First-principles data

With DFT-PBEsol, we obtain for Ba2Si3Ge [Imm2] a mean distance from Ge to its 3 nearest neighbours of 2.495 Å. Calculations on Pt2La2Si3Ge [Amm2] with DFT (r2SCAN) yield a mean distance from Ge to its 3 nearest neighbours of 2.510 Å. With hybrid DFT (HSE06), we obtain for PbCs2GeSb2 [Cm] a mean distance from Ge to its 3 nearest neighbours of 2.788 Å and a mean distance from Pb to its 3 nearest neighbours of 2.995 Å. Calculations on Fe2Zr2Sc2SiGe3 [Cm] with DFT (r2SCAN) yield a mean distance from Ge to its 3 nearest neighbours of 2.504 Å and a mean distance from Si to its 3 nearest neighbours of 2.240 Å.